Calculated properties

SiGe2N4 in P21/m / HSE (remark: doubtful: it includes the strain energy of another functional's geometry) / energy relative to the composition-weighted average of Ge3N4 and Si3N4 in their P63/m forms 8.477 meV atom⁻¹
GeN8Si5 in Pm, monoclinic / GGA-PBE / energy relative to the composition-weighted average of Ge3N4 and Si3N4 in their P63/m forms 11.11 meV atom⁻¹